DFT results

transition-state theory on rev-vdW-DF2//r²SCAN+rVV10 gives H2 adsorbed on a full inhibitor layer of butanoic acid (bound by nPrCOOH → C4H7O2* + ½ H2; 5.6 per nm²) on bare TiN(100) (1.78 nm² cell) (remark: r2SCAN+rVV10 missed its lab check on layers' densities and losses) a log10 k_des (k_des in s⁻¹) for desorption of the intact molecule at 150 °C of 12.4, a log10 k_des (k_des in s⁻¹) for desorption of the intact molecule at 250 °C of 12.3, a log10 k_des (k_des in s⁻¹) for desorption of the intact molecule at 350 °C of 12.3 and a log10 k_des (k_des in s⁻¹) for desorption of the intact molecule at 450 °C of 12.2.
transition-state theory on optB88-vdW//r²SCAN+rVV10 gives the reaction Mo(NMe2)3* + H2 → MoH(NMe2)2* + HNMe2 (with further changes of bonds) on hydroxylated monoclinic ZrO2(-111), with 4.5 bridging OH per nm², carrying the product of O-H* + Mo(NMe2)4 → O-Mo(NMe2)3* + HNMe2 (1.33 nm² cell, gas at 10 Pa) (remark: not checked against measurements; a barrierless path may exist; a bond of the adsorbed molecule is much longer than in the gas; includes a rearrangement of the surface; the precursor's own reaction is doubtful) an Arrhenius parameter Ea for the rate constant from the adsorbed state at 250 °C of 0.99 eV and a log10(k/s⁻¹) from the adsorbed state at 250 °C of 3.6.
r²SCAN+rVV10 gives the reaction C6H9* + H2 → BuCCH + H* at a full inhibitor layer of 1-hexyne (bound by BuCCH → C6H9* + ½ H2; 6.3 per nm²) on bare Ru(0001) (1.57 nm² cell) (remark: this method missed its lab check on layers' densities and losses) an energy of the adsorbed products relative to the separated reactants of -0.36 eV, a reaction energy between isolated reactants and isolated products of 1.53 eV and a desorption energy of the gaseous by-product of 1.89 eV.
transition-state theory on rev-vdW-DF2//r²SCAN+rVV10 predicts that the reaction ZrCp(NMe2)3 → C11H22N3Zr* + H* (by C-H scission; ZrCp(NMe2)3 = (cyclopentadienyl)tris(dimethylamido)zirconium) at a full inhibitor layer of (dimethylamino)trimethylsilane (bound by SiMe3(NMe2) → SiC5H14N* + ½ H2; 2.0 per nm²) on clean W(110) (1.48 nm² slab cell, gas phase at 10 Pa) (remark: not checked against measurements; with estimated vibrations) has an Arrhenius parameter Ea for the rate constant from the adsorbed state at 250 °C of 1.42 eV, a log10(k/s⁻¹) from the adsorbed state at 250 °C of -5.8 and a log10 of the fraction of impinging molecules that react at 250 °C of -19.4.
transition-state theory on HSE06-D3(BJ)//r²SCAN+rVV10 predicts that HfCl4 adsorbed on amorphous SiO2 after drying, with exposed, strained Si and a free OH coverage of 1.4 per nm² (1.45 nm² slab cell, gas phase at 10 Pa) (remark: not checked against measurements; one patch of a glass that a learned potential made; the slab has a lower form) has a lg θeq for molecular adsorption at 250 °C, with no reactions considered of -1.1.
HSE06-D3(BJ)//r²SCAN+rVV10 gives 1-octanethiol adsorbed on amorphous HfO2 with 6.7×10¹⁴ OH/cm² (2.39 nm² supercell) (remark: not checked against measurements; one patch of a glass that a learned potential made) an adsorption energy for molecular (undissociated) adsorption, negative if favourable of -1.76 eV.
transition-state theory on HSE06-D3(BJ)//r²SCAN+rVV10 predicts that the reaction Si-H* + Hf(NEtMe)4 → Si-NEtMe* + HfH(NEtMe)3 (Hf(NEtMe)4 = tetrakis(ethylmethylamido)hafnium) on hydrogen-terminated silicon (110) surface with one H atom on each topmost Si (1.25 nm² slab cell, gas phase at 10 Pa) (remark: r2SCAN+rVV10 missed its lab check on sticking probabilities; crowded by its periodic images; from a constrained structure, not a true saddle; with estimated vibrations) has a log10(k/s⁻¹) from the adsorbed state at 250 °C of -1.0.
transition-state theory on optB88-vdW//r²SCAN+rVV10 predicts that (cyclopentadienyl)indium adsorbed on a full inhibitor layer of aniline (bound by aniline + OH* → C6H6N* + H2O; 4.5 per nm²), less one molecule per cell, on amorphous Al2O3 with 7.2×10¹⁴ OH/cm² (1.11 nm² supercell) (remark: not checked against measurements; one patch of a glass that a learned potential made; the slab has a lower form; with estimated vibrations) has an Arrhenius activation energy for molecular desorption (250 °C) of 0.44 eV, a log10 k_des (k_des in s⁻¹) for desorption of the intact molecule at 150 °C of 10.9, a log10 k_des (k_des in s⁻¹) for desorption of the intact molecule at 250 °C of 11.9 and a log10 k_des (k_des in s⁻¹) for desorption of the intact molecule at 350 °C of 12.6.
r²SCAN+rVV10 predicts that the reaction [C4H7O]* + MoF6 → F* + [C4H7O]MoF5* at a full inhibitor layer of butanal (bound by butanal → C4H7O* + ½ H2; 5.9 per nm²) on bare Mo(110) (1.54 nm² cell) (remark: not checked against measurements; other bonds change too) has an energy of the adsorbed products relative to the separated reactants of -1.14 eV.
r²SCAN+rVV10 predicts that the reaction Ru(tmm)(CO)3 → Ru(tmm)(CO)2* + CO* (Ru(tmm)(CO)3 = tricarbonyl(trimethylenemethane)ruthenium) at a full inhibitor layer of 1-hexene (bound by BuCHCH2 → C6H11* + ½ H2; 2.7 per nm²), less one molecule per cell, on clean Cu(111) (1.48 nm² supercell) (remark: not checked against measurements; the inhibitors move aside, over an unknown barrier) has an energy of the adsorbed products relative to the separated reactants of -1.63 eV.
rev-vdW-DF2//r²SCAN+rVV10 gives the reaction MoO2Cl2 → MoO2Cl* + Cl* at a full inhibitor layer of acetylacetone (enol) (bound by Hacac + OH* → C5H7O2* + H2O; 2.8 per nm²), less one molecule per cell, on wurtzite-structure (B4) CoO(0001) with 5.7 bridging OH per nm², standing in for the native oxide of cobalt (1.40 nm² supercell) (remark: not checked against measurements; this method nearly closes the oxide's gap) an energy of the adsorbed products relative to the separated reactants of -2.51 eV.
optB88-vdW//r²SCAN+rVV10 predicts that bis(cyclopentadienyl)ruthenium adsorbed on β-Si3N4(0001) terminated with 6.0 Cl/nm² and 6.0 NH/nm² (1.50 nm² supercell) (remark: not checked against measurements) has an adsorption energy for molecular (undissociated) adsorption, negative if favourable of -0.56 eV.